* tetragonal Ca4As2O (001)/cubic GaP (110) heterointerface: r2SCAN+rVV10 with HSE06 band edges E_v(film) - E_v(substrate) 0.186 eV, E_c(film) - E_c(substrate) -0.167 eV
* C2/m Lu2Si2O7(110) on R-3m Sr3P2O8(0001): r2SCAN+rVV10 with HSE06 band edges E_v(film) - E_v(substrate) 0.891 eV, E_c(film) - E_c(substrate) 0.0815 eV
* orthorhombic MoO3 (100)/cubic SrS (100) heterointerface: r2SCAN+rVV10 with HSE06 band edges E_v(film) - E_v(substrate) -2.33 eV, E_c(film) - E_c(substrate) -2.54 eV
* hexagonal ZnS (10-10) [4H polytype]/trigonal Tm2O2S (0001) heterointerface: r2SCAN+rVV10 with HSE06 band edges (remark: 4f levels left out) E_v(film) - E_v(substrate) 0.243 eV, E_c(film) - E_c(substrate) -0.447 eV
* Fm-3m KCl(110) on P42/nmc ZrO2(100): r2SCAN+rVV10 with HSE06 band edges E_v(film) - E_v(substrate) -0.849 eV, E_c(film) - E_c(substrate) 0.0530 eV
* Pnma MoO3(100) on F-43m CdSe(110): r2SCAN+rVV10 with HSE06 band edges E_v(film) - E_v(substrate) -2.45 eV, E_c(film) - E_c(substrate) -0.639 eV
* R-3m TlErS2(0001) on Fd-3m Si(110): r2SCAN+rVV10 with HSE06 band edges (remark: 4f levels left out) E_v(film) - E_v(substrate) 0.560 eV, E_c(film) - E_c(substrate) 1.26 eV
* tetragonal AgInS2 (101)/monoclinic ScTaO4 (010) heterointerface: r2SCAN+rVV10 with HSE06 band edges E_v(film) - E_v(substrate) 2.33 eV, E_c(film) - E_c(substrate) -2.01 eV